Simulation summary

| formula | symmetry | experiment | method | unit-cell parameter a [Å] | lattice parameter c [Å] |
|---|---|---|---|---|---|
| Y2CoGa8 | #123 | a = 4.226, c = 11.04 Å (Ho2CoGa8 type) | PBE | 4.246 | 11.15 |